Calculated properties

- extra O atom at an interstitial site near the amorphous Al₂O₃/amorphous SiO₂ interface, amorphous Al₂O₃ side of interface 1, depth 2.6 Å, bound to 1 Al and 1 Si in the +1 charge state, 1 Al and 1 Si in the -2 state: TASK (remark: one site in one model; a metastable level in HSE06; the glass itself may hold the carrier; the defect moves or rebonds away from this site; the same calculation in HSE06 missed its lab check) +1/0 CTL referenced to the VBM of amorphous Al₂O₃ 0.29 eV